compound & system & method & remark & quadrupole coupling C_Q of ¹⁷O [MHz] & field-gradient asymmetry η \\
\hline
amorphous InGaZnO4 of low density (5.24 g/cm³) & O atom (bonded to 1 In, 1 Ga and 2 Zn at 1.88 to 2.29 Å), defect-free, quenched sample 1 & r2SCAN & such values missed their lab check; a learned potential made the glass & 1.86 & 0.69 \\